HSE06-D3(BJ)//r2SCAN+rVV10 predicts that MoCl5 adsorbed on a full inhibitor layer of phenylphosphonic acid (bound by PhPO3H2 + OH* → PC6H6O3* + H2O; 3.6 per nm²) on amorphous Al2O3 with 7.2 OH/nm² (supercell area of 1.11 nm²) (remark: not checked against measurements; includes a rearrangement of the surface; one patch of a glass that a learned potential made; the slab has a lower form) has a molecular adsorption energy (negative if bound) of -1.11 eV. transition-state theory on rev-vdW-DF2//r2SCAN+rVV10 predicts that the reaction O-H* + Ru(EtCp)2 → O-Ru(EtCp)* + EtCpH (Ru(EtCp)2 = bis(ethylcyclopentadienyl)ruthenium) at a full inhibitor layer of benzoic acid (bound by PhCOOH + OH* → C7H5O2* + H2O; 3.4 per nm²), less one molecule per cell, on amorphous SiO2 with 4.1 OH per nm² (1.45 nm² cell, gas at 10 Pa) (remark: not checked against measurements; one patch of a glass that a learned potential made; the slab has a lower form; with estimated vibrations) has a Arrhenius activation energy of the reaction from the adsorbed state (250 °C) of 3.76 eV, a log10 of the rate constant of the reaction from the adsorbed state in s⁻¹ (250 °C) of -25.2, a log10 of the reverse rate constant in s⁻¹ (250 °C) of 7.0 and a log10 of the reaction probability per collision (250 °C) of -33.6. optB88-vdW//r2SCAN+rVV10 predicts that the reaction [C2H6N]* + Mo(CO)6 → [C2H6N]Mo(CO)5* + CO at a full inhibitor layer of bis(dimethylamino)dimethylsilane (bound by SiMe2(NMe2)2 → SiC4H12N* + C2H6N*; 1.1 per nm²) on pristine TiN(100) (supercell area of 1.78 nm²) (remark: not checked against measurements; other bonds change too) has a reaction energy (from the separated reactants to the adsorbed products) of -0.51 eV and a reaction energy (from the separated reactants to the separated products) of 0.57 eV. transition-state theory on r2SCAN+rVV10 gives the reaction OctPO3H2* → OctPO3H2 at a full inhibitor layer of octylphosphonic acid (bound by OctPO3H2 + OH* → PC8H17O3* + H* + H2O; 5.0 per nm²) on amorphous HfO2 with 6.7 OH/nm² (supercell area of 1.19 nm²) (remark: this method missed its lab check on layers' densities and losses; from a constrained structure, not a true saddle; one patch of a glass that a learned potential made; with estimated vibrations) a Arrhenius activation energy of the forward reaction (250 °C) of 0.52 eV, a log10 of the prefactor of the forward reaction in s⁻¹ (250 °C) of 13.5 and a log10 of the rate constant of the forward reaction in s⁻¹ (250 °C) of 8.5. RPBE//r2SCAN+rVV10 gives tricarbonyl(trimethylenemethane)ruthenium adsorbed on Cu(100), with half a layer of Cl in fourfold hollows (c(2×2)) (1.01 nm² cell) (remark: not checked against measurements) a molecular adsorption energy (negative if bound) of 0.29 eV. transition-state theory on r2SCAN+rVV10 predicts that the reaction HfCl4 → HfCl3* + Cl* at a full inhibitor layer of butanethiol (bound by BuSH → C4H9S* + ½ H2; 6.1 per nm²) on clean (110) facet of W (at a gas pressure of 10 Pa, in a 1.48 nm² simulation cell) (remark: not checked against measurements; from a constrained structure, not a true saddle; the top may be a constrained point on the way into the layer; with estimated vibrations) has a Arrhenius activation energy of the reaction from the adsorbed state (250 °C) of 3.71 eV, a log10 of the prefactor of the reaction from the adsorbed state in s⁻¹ (250 °C) of 11.6, a log10 of the rate constant of the reaction from the adsorbed state in s⁻¹ (250 °C) of -24.1 and a log10 of the reaction probability per collision (250 °C) of -38.7. transition-state theory on r2SCAN+rVV10 predicts that tetrakis(dimethylamido)hafnium adsorbed on a full inhibitor layer of 1-hexene (bound by BuCHCH2 → C6H11* + ½ H2; 4.4 per nm²) on clean (0001) facet of Ru (at a gas pressure of 10 Pa, in a 1.57 nm² simulation cell) (remark: not checked against measurements; with estimated vibrations) has a log10 of the equilibrium fractional coverage by the intact molecule, ignoring reactions (250 °C) of -9.1. transition-state theory on rev-vdW-DF2//r2SCAN+rVV10 predicts that the reaction [C8H17O3P]H* + MoO2Cl2 → [C8H17O3P]MoOCl2(OH)* at a full inhibitor layer of octylphosphonic acid (bound by OctPO3H2 → PC8H18O3* + ½ H2; 5.9 per nm²), less one molecule per cell, on bare Mo(110) (1.54 nm² cell, gas at 10 Pa) (remark: not checked against measurements; an unconfirmed saddle; other bonds change too; the reference layer relaxed to a lower form; with estimated vibrations) has a log10 of the rate constant of the reaction from the adsorbed state in s⁻¹ (400 °C) of 3.4. transition-state theory on ωB97M-V//r2SCAN+rVV10 predicts that the reaction Ru(acac)2(CO)2 → RuC12H14O6* (in which the surface's Si-N bond parts; Ru(acac)2(CO)2 = bis(acetylacetonato)dicarbonylruthenium) on amorphous Si3N4, surface groups: 4.3 NH2/nm² + 4.3 NH/nm² (at a gas pressure of 10 Pa, in a 2.33 nm² simulation cell) (remark: r2SCAN+rVV10 missed its lab check on sticking probabilities; its edge-sharing tetrahedra may be unusually reactive; one patch of a glass that a learned potential made; the slab has a lower form) has a Arrhenius activation energy of the reaction from the adsorbed state (250 °C) of 1.36 eV, a log10 of the rate constant of the reaction from the adsorbed state in s⁻¹ (250 °C) of -2.1, a log10 of the reverse rate constant in s⁻¹ (250 °C) of 2.1 and a log10 of the forward rate per site in s⁻¹, ignoring the reverse reaction (250 °C) of -7.2.